HSE06 on r2SCAN geometries gives an In atom (bonded to 5 O; 3.04 Å from the defect) at interstitial H (charge -1; as a hydroxyl; nearest metals Ga at 2.3 Å, Zn at 2.4 Å, In at 2.6 Å, Zn at 2.9 Å and In at 3.0 Å) in InGaZnO₄ in a low-density amorphous state at 4.75 g/cm³ (remark: such values missed their lab check, which had only other elements; a learned potential made the glass; metals trap two of the electrons, and in HSE06 such forms are almost never as stable as charge +1) a ¹¹⁵In NMR quadrupolar coupling parameter C_Q of -152 MHz.